## YSc3Al2N6 (Cm)
PBEsol results
compression modulus: 207 GPa

## L12 Fe3Ge
r2SCAN results
total magnetic moment per atom: 1.95 μB/atom
experiment: saturation moment per atom = 1.65 μB (cubic)

## Sr2ZnHg2Al (P-6m2)
SG4 results
near-Fermi-level density of states (DOS, window half-width ≈ 0.4 eV): 0.590 states/eV per atom

## CoNiCu3 (Imm2)
r2SCAN results
total magnetic moment per atom: 0.48 μB/atom